Calculated properties

HSE06 run on rutile SnO2, Sn vacancy, charge -1, spin 1/2, about C1 symmetry, nucleus: O with 1 O at 1.31 Å and 1 Sn at 2.39 Å, part of the defect and with the most spin (remark: the state is in doubt) finished: ¹⁷O isotropic hyperfine coupling constant = -58.1 MHz, anisotropic part b of the ¹⁷O hyperfine interaction (A∥ = a_iso + 2b) = -105 MHz, e²qQ/h for ¹⁷O = 16.5 MHz, asymmetry parameter of the electric-field-gradient (EFG) tensor = 0.74, spin density integrated over the atom's Voronoi cell = 0.606 electrons, integrated s spin density inside the atomic PAW sphere = 0.011 electrons